{"compound": "MgZnTeSe", "space_group": "R3m", "system": "interstitial H, in the growth that favours it most", "method": "r2SCAN+rVV10 with HSE06 band edges", "formation energy with Fermi level at valence band top (charge +1) [eV]": 1.15, "formation energy with Fermi level at valence band top (charge -1) [eV]": 2.99}
{"compound": "K2VO2F3(100) slab", "space_group": "Pnma", "system": "outermost layer half a plane of F, subsurface KF, from the bulk band edges", "method": "HSE06", "electron affinity [eV]": 2.38}
{"compound": "Zr2N2Se", "space_group": "P63/mmc", "system": "Fe_{Zr}", "method": "HSE06", "remark": "further charges may be stable", "transition level above valence band (-1/-2) [eV]": 1.15, "transition level below conduction band (-1/-2) [eV]": 0.00}
{"compound": "Sr2LaGaO5", "space_group": "Fmmm", "system": "V_{O}, 8e Wyckoff site, (x, y, z) = (0.25, 0.25, 0)", "method": "r2SCAN with HSE06 band edges", "remark": "further charges may be stable", "unpaired electrons (charge +2)": 0.00, "unpaired electrons (charge +1)": 1, "unpaired electrons (charge 0)": 0.00}
{"compound": "Ca3AlN3", "space_group": "P21/c", "system": "V_{N}, 4e Wyckoff site, (x, y, z) = (0.34, 0.07, 0.68)", "method": "HSE06", "transition level above valence band (+3/+2) [eV]": 0.41, "transition level below conduction band (+3/+2) [eV]": 3.23, "transition level above valence band (+2/+1) [eV]": 1.20, "transition level below conduction band (+2/+1) [eV]": 2.44, "transition level above valence band (+1/0) [eV]": 3.24, "transition level below conduction band (+1/0) [eV]": 0.40}
{"compound": "Zn2WO4", "space_group": "C2/c", "system": "Zn_{W}, at the allowed chemical potentials that minimize its formation energy", "method": "r2SCAN with HSE06 band edges", "remark": "further charges may be stable", "formation energy with Fermi level in mid gap [eV]": 2.43}
{"compound": "In2SbAs", "space_group": "P-4m2", "system": "neutral As vacancy, As-rich", "method": "r2SCAN+rVV10", "formation energy [eV]": 2.65}
{"compound": "SrCa2Te3", "space_group": "Immm", "system": "V_{Te}, 4j site at (0.5, 0, 0.17), most favorable growth conditions for the defect", "method": "r2SCAN+rVV10 with HSE06 band edges", "remark": "further charges may be stable", "formation energy with Fermi level at valence band top (charge +2) [eV]": -2.24, "formation energy with Fermi level at valence band top (charge +1) [eV]": -1.15, "formation energy with Fermi level at valence band top (charge 0) [eV]": 0.84}
{"compound": "Ba2Mg(BO3)2", "space_group": "R-3m", "system": "V_{O}", "method": "DD-RSH-CAM", "transition level above valence band (+2/+1) [eV]": 4.03, "transition level below conduction band (+2/+1) [eV]": 4.44, "transition level above valence band (+1/0) [eV]": 4.64, "transition level below conduction band (+1/0) [eV]": 3.82, "transition level above valence band (0/-1) [eV]": 6.55, "transition level below conduction band (0/-1) [eV]": 1.92}
{"compound": "K3AlP2", "space_group": "P-1", "system": "Si on P's site, site 2i at 0.5 0.83 0.32, in the growth that favours it most", "method": "r2SCAN+rVV10 with HSE06 band edges", "remark": "further charges may be stable", "formation energy with Fermi level in mid gap [eV]": 0.86}
{"compound": "Sc5Sn3(10-10) slab", "space_group": "P63/mcm", "system": "outermost layer Sn, subsurface Sc", "method": "r2SCAN", "tensile surface stress averaged over directions [N/m]": 1.6}
{"compound": "BS2(10-1) slab", "space_group": "P21/c", "system": "outermost layer S (out of BS), subsurface 2 S, B (out of BS), S, B, B, S and BS", "method": "r2SCAN+rVV10", "outer atoms move out from slab middle (S) [Å]": 0.04}
{"compound": "Si3N4", "system": "In migration by the interstitial mechanism, β-phase, charge +1", "method": "CCSD(T) embedded in RPA+", "remark": "this method missed its lab check", "migration barrier (along [0 0 1]) [eV]": 0.04}
{"compound": "melilite-type Pr2Be2GeO7(100) slab", "system": "outermost layer O, subsurface Pr, from the bulk band edges", "method": "HSE06", "remark": "4f levels left out", "electron affinity [eV]": 0.43}
{"compound": "Bi5Fe2O12", "space_group": "C2/m", "system": "V_{Bi}^{0}, 4i site at (0.31, 0, 0.15), Bi-rich conditions", "method": "r2SCAN+U", "remark": "Another defect let the crystal relax to a form that is 2 meV per atom lower, so the crystal is unstable at 0 K", "change of net moment [μB]": 3}
{"compound": "KDy(CO3)2(001) slab", "space_group": "C2/c", "system": "outermost layer O, subsurface O and O, from the bulk band edges", "method": "r2SCAN", "remark": "4f levels left out", "ionization energy [eV]": 6.95}
{"compound": "Magnéli phase V5O9(001) slab", "system": "outermost layer O, subsurface V2O and O", "method": "r2SCAN", "outer atoms move out from slab middle (O) [Å]": 0.43}
{"compound": "AgCuHgSiSe4", "space_group": "I-4", "system": "V_{Se}", "method": "r2SCAN with HSE06 band edges", "transition level above valence band (+2/0) [eV]": 0.14, "transition level below conduction band (+2/0) [eV]": 0.71}
{"compound": "HgIn", "space_group": "R-3m", "system": "(0001) surface, ending in In over Hg", "method": "r2SCAN", "work function [eV]": 4.01}
{"compound": "SrRhGa(001) slab", "space_group": "P4/nmm", "system": "outermost layer Sr, subsurface Ga", "method": "r2SCAN", "surface energy [J/m²]": 0.28}
{"compound": "HfSiO4", "space_group": "I41/amd", "system": "F_{O}-V_{Si} associate", "method": "HSE06", "remark": "the host may rearrange around F_O–v_Si(0); F_O–v_Si can rearrange into a lower defect; v_Si can rearrange into a lower defect", "binding energy (positive if they attract) (F_O(+1) + v_Si(-1) → F_O–v_Si(0)) [eV]": 2.66}
{"compound": "Li2MgBr4", "space_group": "Cmmm", "system": "Sc on Mg's site, in the growth that favours it most", "method": "r2SCAN with HSE06 band edges", "formation energy with Fermi level at valence band top (charge +1) [eV]": -3.64, "formation energy with Fermi level at valence band top (charge 0) [eV]": 0.45, "formation energy with Fermi level at valence band top (charge -1) [eV]": 6.25, "formation energy with Fermi level at valence band top (charge -2) [eV]": 12.09, "formation energy with Fermi level at valence band top (charge -3) [eV]": 18.61}
{"compound": "AgMo3O6(PO4)2(10-1) slab", "space_group": "P21/m", "system": "outermost layer Ag (out of AgMo), subsurface 2 O, Mo, O, O, O, O, Mo (out of AgMo) and P", "method": "r2SCAN+U", "outer atoms move out from slab middle (Ag) [Å]": -1.20}
{"compound": "Mg2NbN3", "space_group": "C2/c", "system": "V_{Nb}", "method": "HSE06", "remark": "further charges may be stable", "transition level above valence band (+3/+1) [eV]": 0.96, "transition level below conduction band (+3/+1) [eV]": 1.35, "transition level above valence band (+1/-4) [eV]": 1.64, "transition level below conduction band (+1/-4) [eV]": 0.67}